Simulation summary

AuIn2Ga [R3m]
functional: r2SCAN meta-GGA
volume: 23.4 Å³ per atom

SrPdAgSn2 [I-4m2]
functional: r2SCAN meta-GGA
volume: 24.7 Å³ per atom

PrPdHg [P-62m]
functional: r2SCAN meta-GGA
volume: 23.2 Å³ per atom

TaMo2 [P4/mmm]
functional: r2SCAN meta-GGA
volume: 16.3 Å³ per atom

SrCu4Zn4 [I4/m]
functional: r2SCAN meta-GGA
volume: 16.8 Å³ per atom

Sc4Mg3Cu [P4/mmm]
functional: r2SCAN meta-GGA
volume: 21.9 Å³ per atom

Ni3Pd2Pt [P-1]
functional: r2SCAN meta-GGA
volume: 13.0 Å³ per atom

ScRuRhSi [F-43m]
functional: r2SCAN meta-GGA
volume: 14.1 Å³ per atom